Calculated properties

According to PBE, TiIn (P4/mmm) has a formation energy of -0.2 eV per atom.